DFT results

## amorphous Al2O3 with 7.2 OH per nm², carrying the product of O-H* + Ru(acac)2(CO)2 → O-Ru(acac)(CO)2* + Hacac, H2 adsorbed, 2.22 nm² cell, gas at 10 Pa
transition-state theory on ωB97M-V//r2SCAN+rVV10 results
remark: not checked against measurements; one patch of a glass that a learned potential made; the slab has a lower form
common logarithm of the fraction of sites occupied by the intact molecule at equilibrium at 250 °C, disregarding reactions: -2.6

## pristine Cu(111), triethylaluminium adsorbed on a full inhibitor layer of butanethiol (bound by BuSH → C4H9S* + ½ H2; 6.1 per nm²), 1.48 nm² cell, gas at 10 Pa
transition-state theory on rev-vdW-DF2//r2SCAN+rVV10 results
remark: not checked against measurements; with estimated vibrations
common logarithm of the fraction of sites occupied by the intact molecule at equilibrium at 250 °C, disregarding reactions: -9.8

## OH-terminated amorphous HfO2 (6.7 OH nm⁻²), Hf(NO3)4 adsorbed on a full inhibitor layer of acetic acid (bound by AcOH + OH* → C2H3O2* + H2O; 6.7 per nm²), less one molecule per cell,, 1.19 nm² cell, gas at 10 Pa
transition-state theory on HSE06-D3(BJ)//r2SCAN+rVV10 results
remark: not checked against measurements; one patch of a glass that a learned potential made; with estimated vibrations
common logarithm of the fraction of sites occupied by the intact molecule at equilibrium at 250 °C, disregarding reactions: -2.7

## a-MoO3 with 4.1 OH/nm² (Mo native oxide model), bis(ethylcyclopentadienyl)ruthenium adsorbed on a full inhibitor layer of 3-hexyne (bound by hexyne + H* → C6H11*; 2.7 per nm²), 1.46 nm² cell, gas at 10 Pa
transition-state theory on HSE06-D3(BJ)//r2SCAN+rVV10 results
remark: not checked against measurements; one patch of a glass that a learned potential made; with estimated vibrations
common logarithm of the fraction of sites occupied by the intact molecule at equilibrium at 250 °C, disregarding reactions: -8.6